{"compound": "gaseous ZnCl(acac)", "system": "name: (acetylacetonato)chlorozinc", "method": "G0W0@ωB97X-D3(BJ)//ωB97X-D3(BJ)", "remark": "not checked against measurements", "negative of the energy of occupied level 8 relative to vacuum, counted from the highest, degenerate levels grouped [eV]": 13.6, "negative of the energy of occupied level 9 relative to vacuum, counted from the highest, degenerate levels grouped [eV]": 14.1, "negative of the energy of occupied level 10 relative to vacuum, counted from the highest, degenerate levels grouped [eV]": 14.6, "negative of the energy of occupied level 11 relative to vacuum, counted from the highest, degenerate levels grouped [eV]": 14.8, "negative of the energy of occupied level 12 relative to vacuum, counted from the highest, degenerate levels grouped [eV]": 15.2, "negative of the energy of occupied level 13 relative to vacuum, counted from the highest, degenerate levels grouped [eV]": 15.4}
{"compound": "gaseous CBrI", "system": "name: bromoiodomethylene", "method": "G0W0@ωB97X-D3(BJ)//ωB97X-D3(BJ)", "remark": "not checked against measurements", "negative of the energy of occupied level 8 relative to vacuum, counted from the highest, degenerate levels grouped [eV]": 22.6, "negative of the energy of occupied level 9 relative to vacuum, counted from the highest, degenerate levels grouped [eV]": 26.1}
{"compound": "gaseous Ga(OAc)", "system": "name: (acetato)gallium", "method": "G0W0@ωB97X-D3(BJ)//ωB97X-D3(BJ)", "remark": "not checked against measurements", "negative of the energy of occupied level 8 relative to vacuum, counted from the highest, degenerate levels grouped [eV]": 18.4, "negative of the energy of occupied level 9 relative to vacuum, counted from the highest, degenerate levels grouped [eV]": 24.3, "negative of the energy of occupied level 10 relative to vacuum, counted from the highest, degenerate levels grouped [eV]": 26.4, "negative of the energy of occupied level 11 relative to vacuum, counted from the highest, degenerate levels grouped [eV]": 30.0, "negative of the energy of occupied level 12 relative to vacuum, counted from the highest, degenerate levels grouped [eV]": 33.2}
{"compound": "gaseous GaCl3(SMe2)", "system": "name: trichloro(dimethyl sulfide)gallium", "method": "G0W0@ωB97X-D3(BJ)//ωB97X-D3(BJ)", "remark": "not checked against measurements", "negative of the energy of occupied level 8 relative to vacuum, counted from the highest, degenerate levels grouped [eV]": 14.3, "negative of the energy of occupied level 9 relative to vacuum, counted from the highest, degenerate levels grouped [eV]": 15.4, "negative of the energy of occupied level 10 relative to vacuum, counted from the highest, degenerate levels grouped [eV]": 15.7, "negative of the energy of occupied level 11 relative to vacuum, counted from the highest, degenerate levels grouped [eV]": 16.1, "negative of the energy of occupied level 12 relative to vacuum, counted from the highest, degenerate levels grouped [eV]": 16.8, "negative of the energy of occupied level 13 relative to vacuum, counted from the highest, degenerate levels grouped [eV]": 21.2}
{"compound": "gaseous ZnCl(OPh)", "system": "name: chloro(phenoxo)zinc", "method": "G0W0@ωB97X-D3(BJ)//ωB97X-D3(BJ)", "remark": "not checked against measurements", "negative of the energy of occupied level 8 relative to vacuum, counted from the highest, degenerate levels grouped [eV]": 13.5, "negative of the energy of occupied level 9 relative to vacuum, counted from the highest, degenerate levels grouped [eV]": 13.7, "negative of the energy of occupied level 10 relative to vacuum, counted from the highest, degenerate levels grouped [eV]": 14.6, "negative of the energy of occupied level 11 relative to vacuum, counted from the highest, degenerate levels grouped [eV]": 14.8, "negative of the energy of occupied level 12 relative to vacuum, counted from the highest, degenerate levels grouped [eV]": 15.6, "negative of the energy of occupied level 13 relative to vacuum, counted from the highest, degenerate levels grouped [eV]": 16.0}
{"compound": "gaseous SbH2(OSiMe3)", "system": "name: dihydrido(trimethylsiloxo)antimony", "method": "G0W0@ωB97X-D3(BJ)//ωB97X-D3(BJ)", "remark": "not checked against measurements", "negative of the energy of occupied level 8 relative to vacuum, counted from the highest, degenerate levels grouped [eV]": 13.5, "negative of the energy of occupied level 9 relative to vacuum, counted from the highest, degenerate levels grouped [eV]": 13.9, "negative of the energy of occupied level 10 relative to vacuum, counted from the highest, degenerate levels grouped [eV]": 14.3, "negative of the energy of occupied level 11 relative to vacuum, counted from the highest, degenerate levels grouped [eV]": 14.6, "negative of the energy of occupied level 12 relative to vacuum, counted from the highest, degenerate levels grouped [eV]": 15.9, "negative of the energy of occupied level 13 relative to vacuum, counted from the highest, degenerate levels grouped [eV]": 18.7}
{"compound": "gaseous POBr3", "system": "name: tribromooxophosphorus", "method": "G0W0@ωB97X-D3(BJ)//ωB97X-D3(BJ)", "remark": "not checked against measurements", "negative of the energy of occupied level 8 relative to vacuum, counted from the highest, degenerate levels grouped [eV]": 25.3, "negative of the energy of occupied level 9 relative to vacuum, counted from the highest, degenerate levels grouped [eV]": 26.5, "negative of the energy of occupied level 10 relative to vacuum, counted from the highest, degenerate levels grouped [eV]": 31.3}
{"compound": "gaseous In(CH2Ph)Cl2", "system": "name: (benzyl)dichloroindium", "method": "G0W0@ωB97X-D3(BJ)//ωB97X-D3(BJ)", "remark": "not checked against measurements", "negative of the energy of occupied level 8 relative to vacuum, counted from the highest, degenerate levels grouped [eV]": 12.5, "negative of the energy of occupied level 9 relative to vacuum, counted from the highest, degenerate levels grouped [eV]": 13.2, "negative of the energy of occupied level 10 relative to vacuum, counted from the highest, degenerate levels grouped [eV]": 14.1, "negative of the energy of occupied level 11 relative to vacuum, counted from the highest, degenerate levels grouped [eV]": 14.4, "negative of the energy of occupied level 12 relative to vacuum, counted from the highest, degenerate levels grouped [eV]": 14.7, "negative of the energy of occupied level 13 relative to vacuum, counted from the highest, degenerate levels grouped [eV]": 14.8}
{"compound": "gaseous Sn(SH)2", "system": "name: bis(sulfanyl)tin", "method": "G0W0@ωB97X-D3(BJ)//ωB97X-D3(BJ)", "remark": "not checked against measurements", "negative of the energy of occupied level 8 relative to vacuum, counted from the highest, degenerate levels grouped [eV]": 21.9, "negative of the energy of occupied level 9 relative to vacuum, counted from the highest, degenerate levels grouped [eV]": 22.5}
{"compound": "gaseous AlCl2(OtBu)", "system": "name: (tert-butoxo)dichloroaluminium", "method": "G0W0@ωB97X-D3(BJ)//ωB97X-D3(BJ)", "remark": "not checked against measurements", "negative of the energy of occupied level 8 relative to vacuum, counted from the highest, degenerate levels grouped [eV]": 13.5, "negative of the energy of occupied level 9 relative to vacuum, counted from the highest, degenerate levels grouped [eV]": 13.8, "negative of the energy of occupied level 10 relative to vacuum, counted from the highest, degenerate levels grouped [eV]": 14.4, "negative of the energy of occupied level 11 relative to vacuum, counted from the highest, degenerate levels grouped [eV]": 15.0, "negative of the energy of occupied level 12 relative to vacuum, counted from the highest, degenerate levels grouped [eV]": 15.8, "negative of the energy of occupied level 13 relative to vacuum, counted from the highest, degenerate levels grouped [eV]": 16.5}